Simulation summary

crystal, symmetry, method, remark, net spin moment [μB per atom]
GdYN2 (gadolinium yttrium nitride), "R-3m, #166", r2SCAN, the magnetic order is undecided, 1.75